First-principles data

r2SCAN+rVV10 predicts that the etch step (*O)3SiF + HCl(g) → (*O)2SiClF + *OH (HCl breaking the Si-O back bond) on amorphous SiO2 with an areal fluorine density of 4.1 atoms/nm² (reacting Si: initial d(Si-F) = 1.56 Å, d(Si-O) = 1.61, 1.62, 1.64 Å, 1.64 Å bond broken, 1.45 nm² supercell) (remark: not checked against measurements; one patch of a glass that a learned potential made; one site of one small amorphous model; the surface is metastable, as it has a lower form) has an adsorption energy before reaction (negative if bound) of -0.28 eV, a reaction energy (from the separated reactants to the product) of -0.67 eV and a reaction energy (from the separated reactants to the product, at the best site found) of -0.75 eV.
rev-vdW-DF2//r2SCAN+rVV10 predicts that the etch step (*Ge)(*GeH)2Ge(OH) + H2O(g) → (*GeH)2Ge(OH)2 + *GeH (H2O breaking the Ge-Ge back bond) on Ge(110) with a monolayer of H (one on each outermost Ge atom) (computational cell spanning 1.36 nm² in the surface plane) (remark: not checked against measurements) has an adsorption energy before reaction (negative if bound) of -0.35 eV and a reaction energy (from the separated reactants to the product) of 0.31 eV.
r2SCAN+rVV10 gives the reaction GeH2(g) + Cl* → GeH2Cl* (insertion in a surface bond) at a surface Si atom on Cl-terminated Si(111) (calculated in a cell of 1.15 square nanometers) (remark: not checked against measurements) an adsorption energy before reaction (negative if bound) of -0.34 eV and a reaction energy (from the separated reactants to the product) of -1.84 eV.
HSE06-D3(BJ)//r2SCAN+rVV10 with a CCSD(T) cluster correction predicts that the etch step (*N)Si(OH)3 + H2O(g) → *NH + Si(OH)4(g) (H2O breaking the last Si-N back bond, with a neighbouring group of the surface as the proton's relay; once the site has reacted with 2 H2O) on β-Si3N4(0001) with 6.0 NH2 and 6.0 NH per nm² (1.50 nm² cell) (remark: not checked against measurements) has an adsorption energy before reaction (negative if bound) of -0.54 eV, a reaction energy (from the separated reactants to the separated products) of -0.03 eV, a reaction energy (from the separated reactants to the adsorbed products, before desorption) of -1.16 eV and a desorption energy of the gaseous product of 1.13 eV.